Computed values

formula, symmetry, case, functional, remark, result
S/Cu(110) with 16.7 S atoms nm⁻² adsorbed on the originally clean surface, -, "reaction H2S(g) → S(surface) + H2(g), surface area of 0.72 nm² per cell", rev-vdW-DF2//r2SCAN+rVV10, "r2SCAN+rVV10 missed its lab check; a rebuilt layer, which a real surface needn't reach", mean reaction energy (from zero up to this coverage) -0.80 eV
clean (110) surface of molybdenum in comparison with amorphous SiO2 bearing 4.1 OH per square nanometer, -, "initial uptake of HfCl4 after the inhibitor butanal (100 Pa; a layer with a one-molecule gap in each cell wherever it stays), precursor pressure at the surface 10 Pa", transition-state theory on optB88-vdW//r2SCAN+rVV10 (no better than guessing on published processes), "r2SCAN+rVV10 missed its lab check on sticking probabilities; first steps on ideal surfaces, not a film's selectivity; one patch of a glass that a learned potential made; the limits are for a further step that takes 1 s or no time; the slab has a lower form; this approach missed its lab check on selectivity; uptake on Mo(110) may be too high", lower limit of log10 of the uptake rate on Mo(110) over that on SiO2 (150 °C) -12.4; lower limit of log10 of the uptake rate on Mo(110) over that on SiO2 (250 °C) -13.3; lower limit of log10 of the uptake rate on Mo(110) over that on SiO2 (350 °C) -13.9; upper limit of log10 of the uptake rate on Mo(110) over that on SiO2 (150 °C) -6.4; upper limit of log10 of the uptake rate on Mo(110) over that on SiO2 (250 °C) -6.0; upper limit of log10 of the uptake rate on Mo(110) over that on SiO2 (350 °C) -5.6
"substrate-free Hf0.5Zr0.5O2 film with a thickness of 5 cation layers, cut parallel to the (111) plane of the polar Pca21 crystal", -, "polar c axis, layer-by-layer Hf/Zr ordering, 1 adsorbed NH3 per face per 45 Å² surface unit cell", LDA on r2SCAN+rVV10 geometries, not checked against measurements; includes the effect of the field from its faces' net charge, "excess energy per surface area (mean of both faces, relative to the crystal and free NH3 at 0 K) 0.975 J/m²; energy relative to the bulk monoclinic (P21/c) phase and free NH3 at 0 K 319.6 meV per cation; energy change from the bare film (per NH3 taken up, negative if favorable) -1.742 eV"
amorphous Si3N4 with 4.3 NH2 and 4.3 NH per nm², -, "reaction [C4H11N]* + HfCl4 → [C4H11N]·HfCl4* at a full inhibitor layer of butylamine (bound by BuNH2 → C4H11N*; 1.7 per nm²), 1.16 nm² cell, gas at 10 Pa", transition-state theory on r2SCAN+rVV10, not checked against measurements; an unconfirmed saddle; its edge-sharing tetrahedra may be unusually reactive; one patch of a glass that a learned potential made; the reference layer relaxed to a lower form; the slab has a lower form; with estimated vibrations, log10 of the prefactor of the reaction from the adsorbed state in s⁻¹ (250 °C) 13.1; log10 of the rate constant of the reaction from the adsorbed state in s⁻¹ (250 °C) -2.6
gas-phase reaction PMe2Et → PMe2 + Et, -, -, PBE0-D3(BJ), -, bond dissociation enthalpy at 298 K 286.1 kJ/mol; reaction entropy at 298 K and 1 bar 188 J/(mol K)
gas-phase dissociative electron attachment e⁻ + Sn(O)Me2 → SnMe2 + O⁻, -, -, PBE0-D3(BJ)//ωB97X-D3(BJ), not checked against measurements, thermochemical threshold energy at 0 K 2.18 eV
(-111) facet of monoclinic HfO2 hydroxylated to 2.3 terminal and 2.3 bridging OH sites per nm², -, "gain peak (mostly the umbrella of CH3 bonded to Si) in the infrared difference spectrum (after less before, reacting groups only, field normal to the surface, 20 cm-1 line width) of the step O-H* + SiMe2(NMe2)2 → O-SiMe2(NMe2)* + HNMe2, in-plane cell area of 1.3 nm²", r2SCAN+rVV10, not checked against measurements; the product may have lower forms, "infrared intensity gained (per cell, as that of one line of the same height) 32 km/mol"
titanium silicide TiSi2, "Fddd, no. 70", "In incorporated on the Si sublattice, cell axes in order of increasing length a, b, c", PBEsol, not checked against measurements, "formation energy relative to that of In's most stable site (extreme Ti-rich limit, where a native defect costs no energy) 0.00 eV; formation energy relative to that of In's most stable site (extreme Si-rich limit, where a native defect costs no energy) 1.96 eV; formation energy relative to that of In's most stable site (chemical potentials midway between their two extremes) 0.00 eV"
CaTiO3 perovskite (1 Ti_Ca + 1 Ca vacancy per 8 f.u.), -, "lowest arrangement found, stress-free, space group Pmm2, pseudocubic axes a ≤ b ≤ c", LDA, the same calculation in PBEsol on the r2SCAN+rVV10 structure missed its lab check, optical permittivity along a 6.36; optical permittivity along b 6.35; optical permittivity along c 5.68
"fluorinated wurtzite ZnO(10-10), with 11.9 F per nm²", -, "ligand transfer F* + Si(CH3)3(NMe2) → NMe2* + SiF(CH3)3, which hands NMe2 to a top Zn atom (originally bonded to 4 F and 1 O), 1.34 nm² cell", HSE06-D3(BJ)//r2SCAN+rVV10, "not checked against measurements; its electronic state is in doubt; the path was followed in a higher electronic state; the surface is metastable, as it has a lower form", "reaction energy (from the separated reactants to the adsorbed products, before desorption) -0.22 eV"
α-cristobalite SiO2(101) slab with single (Q3) silanols at a coverage of 4.9 nm⁻², -, "O atom (in C2F3O2; bonded to C; accepting an H bond from O) of the adsorbed product of the step OH* + CF3COOH → O2CCF3* + H2O, coverage = 0.61/nm2", PBEsol ΔSCF on r2SCAN+rVV10 geometries, not checked against measurements; the product may have lower forms, core-level O 1s binding-energy shift (relative to O bonded to C in gaseous CF3COOH) -0.89 eV
rhombohedral InGaZnO4 (R3m) with W substituting for 11.1% of the Ga (1.4×10²¹ dopants per cm³), -, "host crystal with unmixed Ga and Zn layers at its undoped r2SCAN lattice constants, regularly spaced neutral dopants on sites with mirror symmetry only, without spin-orbit effects", r2SCAN, "the same calculation in HSE06 missed its lab check; another form is close in energy, and other methods may prefer it", calculated change in the band gap on doping (between the host-like band edges) 0.075 eV